formula & system & method & remark & molecular adsorption energy (negative if bound) [eV] \\
\hline
methylated a-SiO2 slab modeling SiOCH, bearing 2.8 Si-CH3 groups and 1.4 OH groups per nm² & tricarbonyl(trimethylenemethane)ruthenium adsorbed on a full inhibitor layer of (dimethylamino)dimethyl(octyl)silane (bound by SiMe2(nOct)(NMe2) + H* → SiC10H23* + C2H7N; 0.7 per nm²), lateral cell area: 1.45 nm² & ωB97M-V//r2SCAN+rVV10 & not checked against measurements; one patch of a glass that a learned potential made; the slab may have a lower form & -0.59 \\
bare Cu(111) surface & RuO4 adsorbed on a full inhibitor layer of methanesulfonic acid (bound by MeSO3H → CH3SO3* + ½ H2; 5.4 per nm²), lateral cell area: 1.48 nm² & optB88-vdW//r2SCAN+rVV10 & not checked against measurements; the adsorbed precursor has a lower state, perhaps behind a barrier; the adsorbed precursor is ionized, so this holds only at about one per cell; the inhibitors move aside, over an unknown barrier; the reference layer relaxed to a lower form & -0.72 \\
TiN(111) with a full monolayer of O at the next-layer N lattice sites and 1/3 ML H bonded to O & dicarbonyl(cyclopentadienyl)(ethyl)ruthenium adsorbed, lateral cell area: 0.93 nm² & rev-vdW-DF2//r2SCAN+rVV10 & not checked against measurements & -0.80 \\
amorphous Al2O3 surface with an OH density of 7.2 nm⁻² & MoCl5 adsorbed on a full inhibitor layer of HCOOH (bound by HCOOH + OH* → CHO2* + H2O; 4.5 per nm²), lateral cell area: 1.11 nm² & optB88-vdW//r2SCAN+rVV10 & not checked against measurements; one patch of a glass that a learned potential made; the slab has a lower form & -1.47 \\
W native oxide, modeled as a-WO3 with 4.1 OH/nm² & Mo(CO)6 adsorbed, lateral cell area: 1.46 nm² & r2SCAN+rVV10 & not checked against measurements; one patch of a glass that a learned potential made & -0.63 \\
bare Ru(0001) surface & RuO4 adsorbed on a full inhibitor layer of pyridine (bound by pyridine → pyridine*; 2.5 per nm²), less one molecule per cell,, lateral cell area: 1.57 nm² & r2SCAN+rVV10 & not checked against measurements & -4.63 \\
β-Si3N4(0001) with mixed OH/NH termination (6.0 and 6.0 groups per nm², respectively) & MoO2Cl2 adsorbed on a full inhibitor layer of bis(dimethylamino)dimethylsilane (bound by SiMe2(NMe2)2 + H* → SiC4H12N* + C2H7N; 2.0 per nm²), lateral cell area: 1.50 nm² & r2SCAN+rVV10 & not checked against measurements; the slab has a lower form & -0.66 \\
amorphous HfO2 surface with an OH density of 6.7 nm⁻² & H2 adsorbed on a full inhibitor layer of trimethoxy(propyl)silane (bound by Si(nPr)(OMe)3 + H* → SiC5H13O2* + CH4O; 2.5 per nm²), lateral cell area: 1.19 nm² & optB88-vdW//r2SCAN+rVV10 & r2SCAN+rVV10 missed its lab check on layers' densities and losses; one patch of a glass that a learned potential made; the reference surface relaxed to a lower form & -0.07 \\
bare Mo(110) surface & bis(acetylacetonato)dioxomolybdenum adsorbed on a full inhibitor layer of acetic acid (bound by AcOH → C2H3O* + O* + ½ H2; 3.9 per nm²), lateral cell area: 1.54 nm² & rev-vdW-DF2//r2SCAN+rVV10 & not checked against measurements & -2.30 \\
bare W(110) & tris(dimethylamino)silane adsorbed on a full inhibitor layer of (dimethylamino)trimethylsilane (bound by SiMe3(NMe2) → SiC5H14N* + ½ H2; 2.0 per nm²), 1.48 nm² cell & rev-vdW-DF2//r2SCAN+rVV10 & not checked against measurements & -0.58 \\
clean C54-TiSi2(001) & bis(cyclopentadienyl)dihydridomolybdenum adsorbed, lateral cell area: 1.57 nm² & r2SCAN+rVV10 & not checked against measurements; the adsorbed molecule has a nearly broken bond; the slab has a lower form & -2.21 \\
amorphous TiO2 surface with an OH density of 4.1 nm⁻² & bis(2,4-dimethylpentadienyl)ruthenium adsorbed, lateral cell area: 1.46 nm² & optB88-vdW//r2SCAN+rVV10 & not checked against measurements; one patch of a glass that a learned potential made & -1.48 \\